Computed values

[MACE-MPA-0 (machine-learned potential)] HgSiO3 (space group R-3c): volume = 10.1 Å³ per atom
[SG4] Ti2CoCu (space group No. 225), Cd dopant on a Cu site, 1-in-8 replacement: density of states within about 0.4 eV of the Fermi level = 1.212 states/eV per atom
[GAM] SrScCuTe3 (space group No. 63), (110) face, 4.0 Å thick: ionization energy = 4.53 eV
[PBEsol+D3(BJ)] Rb2GeClBr3 (space group No. 71), (100) face, 12.9 Å thick: ionization energy = 4.59 eV
[r²SCAN] Y5Bi4Se (space group No. 87), (110) face, 20.6 Å thick: density of states within about 0.2 eV of the Fermi level = 0.279 states/eV per atom
[LDA] TiMoVO6 (space group No. 102), (100) face, 4.7 Å thick (remark: doubtful: it includes the strain energy of another functional's geometry): surface energy = 1.38 J/m²
[HSE06] Ga3AlN2As2 (space group No. 8): theoretical band gap = 0.00 eV
[LDA] Ag7In2Ga2Sn (space group Cmmm): density of states within about 0.4 eV of the Fermi level = 0.311 states/eV per atom
[HSE06] SrHfP2 (space group No. 160), neutral Sr vacancy defect, 28-atom supercell, referenced to the pure elements (remark: doubtful: it includes the strain energy of another functional's geometry): formation energy = 3.95 eV
[HSE06] Ba2CoN2, (001) film, about 13 Å thick (on the ordered crystal's own axes), with O for the outermost N: largest spin moment on one atom = 1.707 μB
[r²SCAN] In2GaP3 (space group Pmm2), neutral In vacancy (site 1 of 3), 24-atom cell, from the pure elements (remark: doubtful): formation energy = 4.58 eV
[PBEsol] Bi2Se3O10 (space group No. 15), Ni dopant on a Se site (3-fold site), 1-in-6 replacement: net spin moment of the cell = 4 μB, largest spin moment on one atom = 1.816 μB
[OFR2] Hf4SiN3 (space group No. 194): density of states within about 0.4 eV of the Fermi level = 0.369 states/eV per atom
[r²SCAN+SOC] TiTaGe (space group No. 139): formation energy = -0.52 eV per atom
[PBEsol] Ag3Cu2 (space group P4mm), (110) surface, 4.0 Å film: theoretical band gap = 0.00 eV
[PBEsol] LaYScAlO6 (space group No. 146): volume = 12.3 Å³ per atom